DFT results

Task: estimate the r2SCAN meta-GGA result for Pb substituting for Na (site 2 of 2) in Na2BiInSe4 (space group P2/m) (25% Pb).
Answer: lattice constant a 7.222 Å, lattice constant b 4.144 Å, lattice constant c 7.435 Å, mean distance from the doped site to its 6 nearest neighbours 3.023 Å and change in volume per atom 2.931 %

Q: What does r2SCAN+rVV10 give for NiS2 (space group P21/c)?
A: The lattice constant a is 3.915 Å, the lattice constant b is 5.227 Å, the lattice constant c is 5.320 Å, the density is 4.128 g/cm³, the mean distance to the nearest neighbour is 2.134 Å and the β of the conventional cell is 114.8 °.
In the lab, NiS2 (vaesite, Pa-3) shows a density of 4.435 g/cm³ (298 K, X-ray cell volume).